* an extra H atom in amorphous Pd78Cu6Si16, mean over cells, at the highest saddle of the easiest endless path: r2SCAN meta-GGA (remark: a learned potential made the glass) distance from H to the nearest host atom 1.68 Å, coordination number of H 3
* additional H atom in a-Ta36Si14N50, mean over cells, at the most stable site: r2SCAN meta-GGA (remark: a learned potential made the glass) distance from H to the nearest host atom 1.77 Å, coordination number of H 2
* additional H atom in a-MoN, mean over cells, at the highest saddle of the easiest endless path: r2SCAN meta-GGA (remark: a learned potential made the glass) distance from H to the nearest host atom 1.57 Å, coordination number of H 3.7